First-principles data

1. Cr1 In12 (Im-3, No. 204): SevenNet-l3i5 (machine-learned potential) (remark: not the ground state) shear modulus (Hill average) 2.15 GPa, Young's modulus (Hill average) 6.34 GPa, elastic constant C11 43.18 GPa, elastic constant C12 38.36 GPa, elastic constant C44 2.00 GPa, Poisson's ratio (Hill average) 0.474
2. Co1 Ir2 Ni3 Pd2 Si4 (Fmm2, No. 42), C2 order: BEEF-vdW density of states within about 0.4 eV of the Fermi level 0.540 states/eV per atom
3. CH₃N₃O₂S (P-1, No. 2), +2% uniaxial strain along [001]: HSE06+BSE binding energy of the lowest direct exciton 3.990 eV, energy of the lowest bright exciton 4.334 eV
4. Nb1 S4 Se4 W3 (Imm2, No. 44), +3% uniaxial strain along [001], other dimensions held: GFN1-xTB (tight binding) density of states within about 0.4 eV of the Fermi level 0.385 states/eV per atom, energy relative to the unstrained cell 7.876 meV/atom, uniaxial stress, positive in tension 4.506 GPa